Calculated properties

[DFT (r2SCAN)] monoclinic BaRhNbO₆ (C2): elastic constant C44 = 49.0 GPa, elastic constant C55 = 44.9 GPa, elastic constant C66 = 22.2 GPa, elastic constant C15 = -16.2 GPa, elastic constant C25 = -3.0 GPa, elastic constant C35 = -25.2 GPa